Calculated properties

Cr in Pm-3n, (001) surface, 10.7 Å film
functional: ADP (force field)
surface energy per unit area: 2.11 J/m²
lab value: Cr (bcc, Im-3m): mean surface energy 2.32 J/m² (value for 0 K)

geikielite (TiMgO3)
functional: MN15
theoretical widest band gap in the vicinity of the Fermi level: 7.226 eV
theoretical energy gap between occupied and unoccupied states: 7.226 eV
lab value: band gap 3.7 eV (298 K)

delafossite CuYO2 (10-10) in No. 166, 7.1 Å thin film
functional: DFT-PBEsol
average distance from each atom to its closest neighbor: 1.866 angstrom
vertical distance between the film's topmost and bottommost nuclei: 6.188 angstrom
shortest interatomic distance: 1.714 angstrom

Ga2In2BAs5 in No. 8, neutral indium self-interstitial (In_i), 50 atoms per supercell, pure elements as reference
functional: optPBE-vdW
remark: doubtful: it includes the strain energy of another functional's geometry
E_f: 2.18 eV

Cd6TeSe5 in No. 1
functional: DFT-r2SCAN
remark: doubtful: it includes the strain energy of another functional's geometry
formation energy per atom: -0.61 eV/atom

Fe3Ir8 intermetallic in No. 12
functional: DFT-r2SCAN
net magnetic moment μ: 0.87 μB/atom

ordered Cd0.75Zn0.25Te (110) in No. 26, 8.6 Å thin film
functional: DFT-HSE06
ionisation energy: 5.83 eV

Mg3Zr4 intermetallic in No. 176, (0001) surface plane, 12.4 Å thin film
functional: HSE03
remark: doubtful: it includes the strain energy of another functional's geometry
surface energy per unit area: 1.32 J/m²

yttrium tantalum germanide YTaGe in No. 129, (100) surface plane, 6.0 Å thin film
functional: r²SCAN+SOC
surface energy per unit area: 1.95 J/m²

ilmenite TiNiO3, bismuth substituting for titanium (Bi_Ti), 12.5% Bi substitution
functional: DFT-r2SCAN
remark: not the ground state
theoretical widest band gap in the vicinity of the Fermi level: 1.048 eV
theoretical energy gap between occupied and unoccupied states: 0.321 eV

palladium boride Pd2B in No. 58
functional: HSE12s
mean density of states in a window of roughly ±0.4 eV centred on EF: 0.206 states/eV per atom

PdNiGe in P4/nmm
functional: HISS
mean density of states in a window of roughly ±0.4 eV centred on EF: 0.127 states/eV per atom

cobalt nickel zinc germanide CoNiZnGe in No. 216, (110) surface plane, 6.0 Å thin film
functional: r²SCAN+rVV10
theoretical band-gap energy: 0.00 eV

MoRu2 intermetallic in No. 194
functional: rMS-RPBEl
theoretical band-gap energy: 0.00 eV

platinum vanadium sulfide PtV2S6 in No. 12
functional: rVV10
wavenumber of the lowest-lying optical phonon at the Brillouin zone centre (negative if imaginary): 76.07 cm^-1

V6AlSn in Pm-3, Zn substituting for Al, 1 in 4
functional: DFT-r2SCAN
mean density of states in a window of roughly ±0.4 eV centred on EF: 1.111 states/eV per atom
spin polarisation near the Fermi level: -25.70 %
total spin magnetic moment of the cell: 11.63 μ_B
largest atomic spin magnetic moment: 0.474 μ_B

Y3CoAl3Sn2 intermetallic in No. 189, (10-10) surface plane, 12.4 Å thin film
functional: DFT-HSE06
E_vac − EF: 3.48 eV

ZnCd2S2Se in No. 146, neutral zinc-site vacancy (V_Zn) (next to 4 S), 48 atoms per supercell
functional: DFT-r2SCAN
theoretical widest band gap in the vicinity of the Fermi level: 1.630 eV
theoretical energy gap between occupied and unoccupied states: 0.000 eV

Ni2In3 intermetallic in No. 164, scandium substituting for nickel (Sc_Ni), 8.33% Sc substitution
functional: DFT-HSE06
mean density of states in a window of roughly ±0.4 eV centred on EF: 0.265 states/eV per atom

Ca2Au3Zn6 intermetallic in No. 189
functional: PET-OMat-S (machine-learned potential)
wavenumber of the lowest-lying optical phonon at the Brillouin zone centre (negative if imaginary): 50.44 cm^-1

LaPdCuZn intermetallic in No. 160
functional: DFT-HSE06
mean density of states in a window of roughly ±0.4 eV centred on EF: 0.484 states/eV per atom

Sn5S6Se4 in Cm, In substituting for Sn (next to 6 S), 1 in 10
functional: PET-OMat-S+D3(BJ) (machine-learned potential)
substitution energy: 0.28 eV

K2NaGaI4 in P2/m, Se substituting for I (next to 2 Ga, 3 K and 1 Na), 12.5% Se
functional: DFT-PBEsol
total spin magnetic moment of the cell: 0.969 μ_B
largest atomic spin magnetic moment: 0.245 μ_B

Mg2TiPd9 intermetallic in No. 123
functional: DFT-r2SCAN
mean density of states in a window of roughly ±0.4 eV centred on EF: 0.798 states/eV per atom

Zn2HgSSe2 in No. 8, neutral sulfur-site vacancy (V_S), 36 atoms per supercell
functional: DFT-HSE06
theoretical widest band gap in the vicinity of the Fermi level: 1.804 eV
theoretical energy gap between occupied and unoccupied states: 1.804 eV

ordered Ba0.75Ca0.25Te0.5Se0.5 in No. 65
functional: DFT-HSE06
remark: doubtful
me*: 0.38 mₑ

ordered LiIn2BiSe1.5S0.5 in No. 5
functional: PET-OMAD-S (machine-learned potential)
incompressibility: 33 GPa

Si7Ge4Sn3 in No. 8, neutral tin antisite on the silicon site (Sn_Si) (site 5 of 7), 42 atoms per supercell, pure elements as reference
functional: DFT (LDA)
remark: doubtful: it includes the strain energy of another functional's geometry
E_f: 0.12 eV

ScZrRu2 intermetallic in No. 225
functional: DFT-r2SCAN
formation energy per atom: -0.72 eV/atom

ordered ZnS0.5Se0.5 in No. 6, neutral sulfur-site vacancy (V_S) (site 4 of 4), 32 atoms per supercell, pure elements as reference
functional: DFT-HSE06
E_f: 3.93 eV

Cu2C3S3 in No. 2, boron substituting for carbon (B_C) (site 3 of 3), 1 in every 12 substituted
functional: DFT-HSE06
mean density of states in a window of roughly ±0.4 eV centred on EF: 0.162 states/eV per atom

RhCoPt2 intermetallic in No. 166, (11-20) surface plane, 6.7 Å thin film
functional: DFT-PBEsol
E_vac − EF: 4.93 eV